Computed values

| crystal | symmetry | system | functional | remark | result |
|---|---|---|---|---|---|
| amorphous In-Ga-Zn oxide (In:Ga:Zn = 10:1:1) | - | O atom (bonded to 4 In; 3.53 Å from the defect) at interstitial H (charge +1; as a hydroxyl; nearest metals Zn at 2.5 Å, In at 2.8 Å, In at 2.9 Å, In at 2.9 Å and In at 3.0 Å) | r2SCAN | such values missed their lab check; a learned potential made the glass | quadrupole coupling C_Q of ¹⁷O 0.64 MHz; field-gradient asymmetry η 0.19 |
| amorphous In-Ga-Zn oxide (In:Ga:Zn = 1:1:2) | - | Zn atom (bonded to 5 O; 3.91 Å from the defect) at an O vacancy (charge 0; the missing O was bonded to 2 Ga and 1 Zn; nearest metals Zn at 1.5 Å, Ga at 1.8 Å, Ga at 2.1 Å, Zn at 3.1 Å and Zn at 3.3 Å) | r2SCAN | such values missed their lab check; a learned potential made the glass; includes a lasting rearrangement of the glass; the sign means little, as η is near 1 | quadrupole coupling C_Q of ⁶⁷Zn 28.2 MHz; field-gradient asymmetry η 0.95 |
| ferroelectric orthorhombic hafnium oxide | - | Zr substituting for Hf complexed with Ta substituting for Hf (ZrHf–TaHf), charge -1, spin 1, about C1 symmetry, nucleus: O with 2 Hf at 2.11 to 2.15 Å, 1 Ta at 2.18 Å and 1 Zr at 2.24 Å, 2.18 Å from the atom with the most spin | r2SCAN on HSE06 geometries | the electron may be partly the host's own; in a test radical the isotropic part was over 25% off the all-electron value | isotropic ¹⁷O hyperfine coupling a -3.20 MHz; axial ¹⁷O hyperfine coupling b (A∥ = a + 2b) 2.04 MHz |
| gallium nitride | - | Rh interstitial (Rh_i), charge +1, spin 1, about C3v symmetry, nucleus: Ga with 4 N at 1.94 to 1.96 Å, 3.95 Å from the atom with the most spin, mean of 3 alike | HSE06 | - | quadrupole coupling eQVzz/h of ⁶⁹Ga 7.26 MHz; field-gradient asymmetry η 0.30; net spin on the atom (in its Voronoi cell) 0.010 electrons; net s spin on the atom (in its PAW sphere) 0.002 electrons; net p spin on the atom (in its PAW sphere) 0.006 electrons; net d spin on the atom (in its PAW sphere) 0.001 electrons |
| (0001)-oriented wurtzite ZnO between shorted (110)-oriented tungsten electrodes | - | 8 cation planes thick, bcc W strained to fit the film, single domain | RPBE on r2SCAN+rVV10 geometries | the same calculation in HSE06 missed its lab check; an interface reacted; sensitive to the k-mesh; a band edge is near the Fermi level in r2SCAN+rVV10, so carriers may spill into the film | electron barrier (interface that the polarization points away from) -0.85 eV; electron barrier (interface that the polarization points toward) -0.69 eV; hole barrier (interface that the polarization points away from) 1.76 eV; hole barrier (interface that the polarization points toward) 1.60 eV |
| germanium | - | Au on a lattice site (AuGe), at the measured lattice, charge 0, spin 1/2, about Cs symmetry, nucleus: Au with 4 Ge at 2.42 to 2.48 Å, part of the defect, 2.48 Å from the atom with the most spin | r2SCAN on HSE06 geometries | sensitive to the k-mesh | net spin on the atom (in its Voronoi cell) 0.143 electrons |
| a single In adatom on Si(100)-(2×1), with one H on each dimer atom | - | - | transition-state theory on HSE06//r2SCAN+rVV10 with r2SCAN+rVV10's prefactor | the same calculation in r2SCAN+rVV10 missed its lab check on barriers; may depend on the cell and k-mesh | rate per path of hopping in the easiest direction (25 °C) 5.8e+07 s⁻¹; rate per path of hopping in the easiest direction (100 °C) 3.8e+08 s⁻¹; rate per path of hopping in the easiest direction (250 °C) 3.3e+09 s⁻¹; rate per path of hopping in the easiest direction (400 °C) 1.1e+10 s⁻¹ |
| 4H-silicon carbide | - | F interstitial complexed with a Si monovacancy (F_i–V_Si), 4H polytype, charge -3, Cs symmetry, local vibrational mode: the only one, mainly a stretch of C-F | r2SCAN | may lie within the host's longitudinal optical band | harmonic wavenumber 1003 cm-1; harmonic wavenumber (¹³C in place of ¹²C at a C 1.41 Å from the defect's F) 979 cm-1 |
| (0001)-oriented wurtzite Al0.67Sc0.33N between shorted (110)-oriented molybdenum electrodes | - | 8 cation planes thick, ordered alloy with zigzag chains of the rarer cation, bcc Mo strained to fit the film, abrupt single-domain model, with Ru in place of the metal of the electrode's first plane at its top interface, at the bottom electrode | TASK on r2SCAN+rVV10 geometries | the same calculation in r2SCAN+rVV10 missed its lab check; an electrode reconstructed; includes any change in the interface's bonding | change in the electron barrier on polarization switching (pointing away from the electrode minus toward it) -0.34 eV |
| cubic diamond (carbon) | - | Mg on a lattice site complexed with Be on a lattice site (MgC–BeC), charge 0, spin 1, about C3v symmetry, nucleus: C with 4 C at 1.51 to 1.55 Å, 1.51 Å from the atom with the most spin, mean of 6 alike | PBEsol on HSE06 geometries | - | isotropic ¹³C hyperfine coupling a -3.59 MHz; axial ¹³C hyperfine coupling b (A∥ = a + 2b) 1.42 MHz; net spin on the atom (in its Voronoi cell) 0.016 electrons |
| interstitial H near the interface of Si3N4 on Si(111) | - | 0.9 Å into the amorphous Si3N4 from interface 1, bonded to 1 N at charge +1, bonded to 1 N at charge -1 | HSE06 | one site in one model; the H stays a proton, with its electrons on the stack's own atoms | net spin moment (charge state 0) 1 μB; length of the H atom's shortest bond, to N (charge state 0) 1.012 Å; intrinsic atomic orbital (IAO) charge of the H atom (charge state 0) 0.29 e; largest Hirshfeld spin of one atom, on Si (charge state 0) 0.47 μB |
| amorphous Ga-Zn oxide (Ga:Zn = 5:1) | - | hydroxyl's O at interstitial H (charge +1) | r2SCAN | such values missed their lab check; a learned potential made the glass; some sites include a lasting rearrangement of the glass | size of the quadrupole coupling C_Q of ¹⁷O (mean over 33 sites) 6.48 MHz; size of the quadrupole coupling C_Q of ¹⁷O (lowest of 33 sites) 3.52 MHz; size of the quadrupole coupling C_Q of ¹⁷O (highest of 33 sites) 8.29 MHz; scatter (1σ) of the size of the quadrupole coupling C_Q of ¹⁷O (over 33 sites) 1.08 MHz; size of the quadrupole coupling C_Q of ¹⁷O (mean over the 24 sites where it's bonded to 2 Ga) 6.64 MHz; size of the quadrupole coupling C_Q of ¹⁷O (mean over the 3 sites where it's bonded to 2 Ga and 1 Zn) 6.54 MHz |
| short-circuited thin-film capacitor of (001)-oriented P4mm PbTiO3 contacted by the RuO2 planes of two SrRuO3(001) electrodes | - | 17 cation planes thick, ending in PbO, cubic perovskite SrRuO3 strained to fit the film, abrupt single-domain model, with Ca in place of all the outermost cations at its top interface, polarized toward the top interface | HSE06 band edges on the r2SCAN+rVV10 line-up | this method missed its lab check; sensitive to spin; a band edge is near the Fermi level in r2SCAN+rVV10, so carriers may spill into the film | electron barrier (interface that the polarization points away from) 1.77 eV; electron barrier (interface that the polarization points toward) 0.47 eV; hole barrier (interface that the polarization points away from) 1.09 eV; hole barrier (interface that the polarization points toward) 2.39 eV |
| HfZrO4 | Pc | C on O's site next to Sr on Hf's site, polar orthorhombic phase, Hf and Zr in alternate (001) planes, charge -1, spin 1/2, on the O site with 2 Hf and 1 Zr at a mean 2.11 Å, about C1 symmetry, nucleus: O with 2 Hf at 2.13 to 2.28 Å and 2 Zr at 2.18 to 2.20 Å, 2.62 Å from the atom with the most spin | HSE06 | - | net p spin on the atom (in its PAW sphere) 0.020 electrons |
| the gas-phase dissociation Cr(CO)4(OH2) → Cr(CO)3(OH2) + CO | - | - | r2SCAN-D4//ωB97X-D3(BJ) | not checked against measurements | bond dissociation energy at 0 K 1.77 eV |
| zircon-type hafnium silicate | - | H interstitial complexed with F substituting for O (H_i–F_O), charge -1, spin 1/2, about C1 symmetry, nucleus: O with 1 Si at 1.67 Å and 2 Hf at 2.09 to 2.14 Å, 4.73 Å from the atom with the most spin | HSE06 | this charge is never the stable one | net p spin on the atom (in its PAW sphere) 0.003 electrons |
| the aqueous reaction SiH2(NH2)2 + H2O2 → SiH(OH)(NH2)2 + H2O | - | undissociated molecules at 1 mol/L in pure water, no explicit solvent | LC-ωPBE-D3(BJ)/SMD//B3LYP-D4 | checked against only a few measurements | Gibbs energy of reaction at 25 °C -446.9 kJ/mol |
| isolated Fe atom adsorbed at the B-type ledge of Hf(0001) (triangular microfacet geometry) | - | - | transition-state theory on PBEsol | the same calculation in r2SCAN+rVV10 missed its lab check on barriers; the adatom is metastable, as it's lower once it enters or rearranges the surface; functionals disagree on its spin | rate per path of hopping along the step's foot (25 °C) 7.9e+10 s⁻¹ |
| gaseous ZrH(vinyl)3 | - | name: hydridotrivinylzirconium | binary-encounter-Bethe (BEB) theory on G0W0 levels//ωB97X-D3(BJ) | not checked against measurements | total electron-impact ionization cross section at 10 eV 0.247 Å²; total electron-impact ionization cross section at 12 eV 2.02 Å²; total electron-impact ionization cross section at 15 eV 4.95 Å²; total electron-impact ionization cross section at 20 eV 9.83 Å²; total electron-impact ionization cross section at 30 eV 16.4 Å²; total electron-impact ionization cross section at 50 eV 21.3 Å² |
| bixbyite scandium oxide | - | Bi substituting for Sc (BiSc), on the 8a site with 6 O neighbours at a mean 2.12 Å | r2SCAN with HSE06 band edges | - | zero phonon line (electron capture at charge +2) 3.72 eV; relaxation energy (electron capture at charge +2) 1.25 eV; mean phonon energy (electron capture at charge +2) 76 meV; lower bound on the Huang Rhys factor (electron capture at charge +2) 16.5; classical barrier to nonradiative capture (electron capture at charge +2) 1.23 eV; emission width at 300 K (electron capture at charge +2) 0.76 eV |
| beta-Si3N4 (0001) (clean surface) | - | C atom (bonded to H, O and 2 C; one of 4 alike) of intact adsorbed Ti(OiPr)4, coverage 0.67 per nm² | r2SCAN on r2SCAN+rVV10 geometries | the surface is metastable, as it has a lower form | Bader charge of C (ground state) 0.51 e; Bader charge of C (with the core hole, counting its charge) -0.56 e; adsorbate's gain of Bader electrons with the core hole (which overstates the charge transfer) 0.19; range of the initial-state C 1s shifts over the like atoms (highest less lowest) 0.23 eV |
| Cl-loss channel forming ZrCl3(OH2)⁻ in DEA to gaseous ZrCl4(OH2) | - | - | CCSD(T)//ωB97X-D3(BJ) | not checked against measurements; a ground state's spin is unsure | thermochemical threshold energy at 0 K 3.58 eV |
| (101)-oriented alpha-cristobalite SiO2 with a silanol number of 4.9 OH/nm2 (all single silanols) | - | reaction O-Ta(NMe2)4* → O-Ta(NMe2)2(NMeCH2)* + HNMe2 (hydrogen transfer between ligands; following O-H* + Ta(NMe2)5 → O-Ta(NMe2)4* + HNMe2; the grafted Ta is bonded to one O of the surface), 1.63 nm² cell | HSE06-D3(BJ)//r2SCAN+rVV10 | - | lowest unoccupied level of the slab (after the step, with any gaseous product gone, relative to vacuum) -0.94 eV |
| BP (F-43m) with Ge on 6.25% of the P sites (2.7×10²¹ cm⁻³) | - | periodic array of neutral dopants, at the undoped r2SCAN lattice, no spin-orbit coupling | r2SCAN | not checked against measurements | calculated band gap of the undoped host 1.412 eV |